compound & theory & TS bond distance of the cleaving Si–Si bond [Å] & magnitude of the TS imaginary frequency with the slab atoms held fixed [1/cm] & net atomic Bader charges summed over the adsorbate in the transition state [e] & ΔE$_{ZPE}$‡ for the forward reaction [eV] \\
\hline
SiH$_3$SiHSiH$_3$* dissociation into SiH$_3$SiH* + SiH$_3$* on ScSi(010) with a mixed Sc/Si termination (c < a < b) & rev-vdW-DF2 & 2.54 & 60 & -1.48 & -0.08 \\
splitting of SiH$_3$SiHSiH$_3$* into SiH$_3$SiH* and SiH$_3$* on the Mo$_5$Si$_3$(110) surface with silicon as the outermost layer & rev-vdW-DF2 & 3.86 & 48 & -0.36 & 0.02 \\